Calculated properties

At the r2SCAN meta-GGA level, the 197Au Mössbauer spectrum of GdAu2Si2 [I4/mmm] shows a quadrupolar splitting for Au of -1.32 mm/s, a principal component of the electric field gradient at the gold site of -12.5 ×10²¹ V/m² and a quadrupole asymmetry parameter for gold of 0.01.